First-principles data

NiPt2Fe3 [C2/m] (at 6 GPa) was studied in EAM (force field), where its volume equals 11.7 Å³/atom.
Within PBEsol, W6Fe7 [R-3m] (remark: doubtful) is found to have a formation energy of -0.08 eV/atom.
Within PBEsol, AlAg6Co [P4/mmm] (remark: not the ground state; doubtful) is found to have a formation energy of 0.13 eV/atom.
Within HSE06, Pd2PtCo [Pmmm] is found to have a volume of 14.6 Å³/atom.
Within PBEsol, Al6Rh5Pt [Cmmm] is found to have a formation energy of -1.06 eV/atom.
Within OFR2, AgLi2AsI6 [R-3] is found to have a volume of 30.6 Å³/atom.
Pt5Pd3Cr2 [Pm] (spins alternating (001) planes) was studied in PBEsol, where its density of states within about 0.2 eV of the Fermi level equals 1.224 states/eV per atom, its largest spin moment on one atom equals 2.507 μB and its energy relative to the ferromagnetic start equals -153.8 meV per Cr atom.
orthorhombic Cu3Ge (+1% uniaxial strain along [100]) was studied in r2SCAN, where its longest distance from Cu to its first shell of neighbours equals 2.658 Å and its mean transverse strain equals -0.332 %.
Within PBEsol, MgZnO2 [Pm] is found to have a volume of 11.9 Å³/atom.
Within PBEsol, SnFe6Si [P4/mmm] (spins ferromagnetic) is found to have a formation energy of -0.15 eV/atom.
CuAg4Mo3 [P2/m] was studied in EAM (force field) (remark: doubtful: it relaxed to a cell whose proportions differ from the given one's by over 8%), where its volume equals 16.8 Å³/atom.
Y2TiMoCSi2 [P1] was studied in PBEsol, where its formation energy equals -0.68 eV/atom.